Computed values

formula & symmetry & functional & result \\
\hline
Pd$_6$Pt & C2/m, no. 12 & DFT (r2SCAN) & crystal density 13.22 g/cm³; average nearest-neighbour interatomic distance 2.756 Å; unit cell dimension a 8.740 Å; cell length b 3.918 Å; c-axis lattice parameter 6.176 Å; lattice angle β of the conventional cell 98.20 deg \\
Al5As4Bi & I-4 & hybrid DFT (HSE06) & crystal density 4.382 g/cm³; average nearest-neighbour interatomic distance 2.486 Å; unit cell dimension a 9.169 Å; c-axis lattice parameter 5.802 Å; mean distance between the bismuth site and the 4 closest atoms 2.688 Å \\